| Crystal | Symmetry | Case | Method | Remark | Result |
|---|---|---|---|---|---|
| trigonal SrMg2Sb2 | P-3m1 | Li substituting for Sr, under the most favorable growth conditions for the defect | r2SCAN+rVV10 with HSE06 band edges | - | defect formation energy ΔHD,q (q = 0, EF = EV) 1.04 eV; defect formation energy ΔHD,q (q = -1, EF = EV) 1.08 eV |
| triclinic LiGeSe2 | P-1 | Cl substituting for Se, 2i site at (0.26, 0.66, 0.07), under the growth conditions most favorable for the defect | r2SCAN with HSE06 band edges | further charges may be stable | defect formation energy ΔHD,q (q = +1, EF = EV) -0.18 eV; defect formation energy ΔHD,q (q = -1, EF = EV) 2.46 eV |
| wurtzite-stannite copper cadmium germanium sulfide | Pmn2_1 | Li substituting for Cd, under the most favorable growth conditions for the defect | r2SCAN with HSE06 band edges | - | defect formation energy ΔHD,q (q = 0, EF = EV) 0.82 eV; defect formation energy ΔHD,q (q = -1, EF = EV) 0.91 eV |
| orthorhombic CsAsSe2 | Pbca | F substituting for Se, 8c site (0.14, 0.03, 0.42), most favorable growth conditions for this defect | r2SCAN+rVV10 with HSE06 band edges | - | defect formation energy ΔHD,q (q = +1, EF = EV) 0.41 eV; defect formation energy ΔHD,q (q = 0, EF = EV) 1.02 eV; defect formation energy ΔHD,q (q = -1, EF = EV) 2.23 eV |